[PBEsol] Co (cobalt) (P6₃/mmc), decohesion at a (0001) layer of copper atoms substituting for cobalt, copper sheet concentration 4.78/nm², equivalent to 1 in every 4 primitive planar cells, neutral supercell, split at an interlayer distance of 1.98 Å: tensile stress across the cleavage plane when rigidly opened by 0.25 Å = 27.7 GPa, tensile stress across the cleavage plane when rigidly opened by 0.45 Å = 34.2 GPa, tensile stress across the cleavage plane when rigidly opened by 0.53 Å = 34.6 GPa, tensile stress across the cleavage plane when rigidly opened by 0.65 Å = 33.7 GPa, tensile stress across the cleavage plane when rigidly opened by 0.9 Å = 28.9 GPa, tensile stress across the cleavage plane when rigidly opened by 1.4 Å = 16.8 GPa